Calculated properties

formula  symmetry  case  functional  remark  formation enthalpy [eV per atom]  observed
CaMgAsI  Pmm2, No. 25  -  WC  -  -0.99  -
cobalt ditelluride  P6$_3$/mmc, No. 194  -  SevenNet-l3i5 (machine-learned potential)  doubtful: it includes the strain energy of another functional's geometry  -0.08  CoTe2 (Pnnm): formation enthalpy = -19.5 kcal/mol (measured at 603-723 K, corrected to 298 K with estimated heat capacity change, emf cell)
ZrNb3O8  Cm  -  SevenNet-l3i5 (machine-learned potential)  -  -2.59  -
tungsten(VI) oxide  Pm$\bar{3}$m, No. 221  -  PBE  -  -2.13  formation enthalpy = -843 kJ/mol (ReO3 type)
FePtB$_2$  Imma, No. 74  -  PBEsol  -  -0.16  -
Mn3SnN  R-3m  -  r2SCAN  doubtful: it includes the strain energy of another functional's geometry  -0.32  -
Ni$_2$GaBi  Pmn2$_1$, No. 31  -  revPBE  doubtful: it includes the strain energy of another functional's geometry  -0.03  -
ordered Hf$_{0.75}$Zr$_{0.25}$N  I4/mmm, No. 139  -  PET-OMat-S (machine-learned potential)  -  -1.81  -
ordered Na$_{0.5}$Li$_{0.5}$AgSe  P4mm, No. 99  -  PBEsol  -  -0.60  -
Y3Sc4N7  R-3m  R-3m order with 43% unlike pairs  LDA  doubtful: it includes the strain energy of another functional's geometry  -2.40  -
Sb$_2$Se  P4/nmm, No. 129  -  PBE+D3(BJ)  -  0.07  -
CdZn4Se5  I-4m2  -  r2SCAN  doubtful: it includes the strain energy of another functional's geometry  -0.82  -